## clean NiSi(010) surface (indexed in Pnma with b as the shortest axis), surface Ni atom (bonded to H and 4 Si, and to Al of the adsorbate; 0.2 Å above the adsorbate-free surface's top heavy atom) beside intact adsorbed AlH3(NMe3), adsorbed at an areal density of 0.89/nm²
PBEsol ΔSCF on r2SCAN+rVV10 geometries results
remark: its lab check passed, but had no case like this; the thin slab distorts; the surface is metastable, as it has a lower form; its calibration, in a metal, may not carry over; at best metastable, as a reacted form is lower
Ni 2p3/2 core-level binding energy relative to EF (calibrated against one experimental peak): 853.40 eV

## clean NiAl(110) surface, surface Ni atom (bonded to 6 Al and 4 Ni, and to Cl of the adsorbate; 0.1 Å below the adsorbate-free surface's top heavy atom; one of 2 alike) beside adsorbed atomic Cl, adsorbed at an areal density of 1.08/nm²
r2SCAN ΔSCF on r2SCAN+rVV10 geometries results
remark: its lab check passed, but had no case like this
Ni 2p3/2 core-level binding energy relative to EF (calibrated against one experimental peak): 852.42 eV
Ni 2p3/2 chemical shift referenced to the substrate's own Ni 2p3/2 line: -0.45 eV
initial-state component of the Ni 2p3/2 binding energy shift with respect to the substrate line: -0.38 eV
core-hole screening contribution to the Ni 2p3/2 BE shift relative to the substrate signal: -0.07 eV